Calculated properties

According to r2SCAN meta-GGA, Y/V-codoped HfO2 in the antipolar Pbca phase, 9.38 cation% Y and 9.38 cation% V (zero stress, one Hf26Y3V3O64 special quasirandom structure (SQS)) (remark: not checked against measurements) has a shortest edge length of the pseudo-cubic unit cell of 5.002 Å, a median of the three pseudocubic lattice parameters of 5.069 Å and a longest pseudocubic lattice constant of 5.226 Å.
At the r2SCAN meta-GGA level, orthorhombic antipolar ZrO2 (space group No. 61, Pbca) containing holmium on 6.25% of its cation sites and charge-balancing oxygen vacancies on 1.56% of its O sites (zero stress, one Zr30Ho2O63 special quasirandom structure (SQS)) (remark: not checked against measurements) shows a shortest edge length of the pseudo-cubic unit cell of 5.062 Å, a median of the three pseudocubic lattice parameters of 5.126 Å and a longest pseudocubic lattice constant of 5.281 Å.
According to HSE06 hybrid DFT, monoclinic (P21/c) HfO2 with Ba on 3.12% of the cation sites and Ta on 6.25% of the cation sites (stress-free, one quasi-random Hf29Ta2BaO64 cell) (remark: not checked against measurements) has a shortest edge length of the pseudo-cubic unit cell of 5.147 Å, a median of the three pseudocubic lattice parameters of 5.190 Å and a longest pseudocubic lattice constant of 5.314 Å.
At the r2SCAN meta-GGA level, orthorhombic antipolar Hf0.5Zr0.5O2 (space group No. 61, Pbca) containing beryllium on 3.12% of its cation sites and charge-balancing oxygen vacancies on 1.56% of its O sites (Zr16Hf15BeO63 SQS supercell, one configuration, matched to the polar phase's (111) plane at +2% biaxial strain, own lowest-energy orientation) (remark: not checked against measurements) shows a shortest edge length of the pseudo-cubic unit cell of 5.081 Å, a median of the three pseudocubic lattice parameters of 5.131 Å and a longest pseudocubic lattice constant of 5.309 Å.
At the r²SCAN+rVV10 level, La/V-codoped ZrO2 in the antipolar Pbca phase, 6.25 cation% La and 6.25 cation% V (zero stress, one Zr28La2V2O64 special quasirandom structure (SQS)) (remark: not checked against measurements) shows a shortest edge length of the pseudo-cubic unit cell of 5.058 Å, a median of the three pseudocubic lattice parameters of 5.110 Å and a longest pseudocubic lattice constant of 5.276 Å.
According to r2SCAN meta-GGA, tetragonal Hf0.5Zr0.5O2:La,W (P42/nmc, 6.25% La and 3.12% W relative to all cations) (zero stress, one Zr15Hf14La2WO64 special quasirandom structure (SQS)) (remark: not checked against measurements) has a shortest edge length of the pseudo-cubic unit cell of 5.118 Å, a median of the three pseudocubic lattice parameters of 5.140 Å and a longest pseudocubic lattice constant of 5.230 Å.
At the DFT-LDA level, antipolar orthorhombic (Pbca) ZrO2 with Sc on 3.12% of the cation sites and Cl on 1.56% of the anion sites (stress-free, one quasi-random Zr31ScO63Cl cell) (remark: not checked against measurements) shows a shortest edge length of the pseudo-cubic unit cell of 4.998 Å, a median of the three pseudocubic lattice parameters of 5.039 Å and a longest pseudocubic lattice constant of 5.222 Å.
According to DFT (PBEsol), P21/c Hf0.5Zr0.5O2 with 3.12% of the cations replaced by Ga and 3.12% by P (zero stress, one Hf15Zr15GaPO64 special quasirandom structure (SQS)) (remark: not checked against measurements) has a shortest edge length of the pseudo-cubic unit cell of 5.134 Å, a median of the three pseudocubic lattice parameters of 5.139 Å and a longest pseudocubic lattice constant of 5.328 Å.
At the r²SCAN+rVV10 level, centrosymmetric orthorhombic (Pbcn) HfO2 with Pr dopants on 12.5% of the metal sites and dopant-compensating vacancies on 3.12% of the O sites (zero stress, one Hf28Pr4O62 special quasirandom structure (SQS)) (remark: not checked against measurements) shows a shortest edge length of the pseudo-cubic unit cell of 5.058 Å, a median of the three pseudocubic lattice parameters of 5.177 Å and a longest pseudocubic lattice constant of 5.510 Å.
At the DFT-LDA level, HfO2 in the tetragonal P42/nmc structure with Lu replacing 6.25% of the cations, charge-balanced by vacancies on 1.56% of the O sites (Hf30Lu2O63 SQS supercell, one configuration, matched to the polar phase's (111) plane at +2% biaxial strain, own lowest-energy orientation) (remark: not checked against measurements; the tetragonal cell is distorted, and is tetragonal only on average) shows a shortest edge length of the pseudo-cubic unit cell of 5.040 Å, a median of the three pseudocubic lattice parameters of 5.058 Å and a longest pseudocubic lattice constant of 5.138 Å.
According to DFT-LDA, La/Ta-codoped HfO2 in the antipolar Pbca phase, 6.25 cation% La and 6.25 cation% Ta (Hf28La2Ta2O64 SQS supercell, one configuration, matched to the polar phase's (001) plane at -2% biaxial strain, own lowest-energy orientation) (remark: not checked against measurements) has a shortest edge length of the pseudo-cubic unit cell of 4.917 Å, a median of the three pseudocubic lattice parameters of 5.099 Å and a longest pseudocubic lattice constant of 5.202 Å.
According to r2SCAN meta-GGA, polar orthorhombic (Pca21) HfO2 with Y on 6.25% of the cation sites and compensating vacancies on 1.56% of the O sites (clamped to the polar phase's (111) plane at +3% biaxial strain, in its own lowest orientation, one quasi-random Hf30Y2O63 cell) (remark: not checked against measurements) has a shortest edge length of the pseudo-cubic unit cell of 5.119 Å, a median of the three pseudocubic lattice parameters of 5.129 Å and a longest pseudocubic lattice constant of 5.331 Å.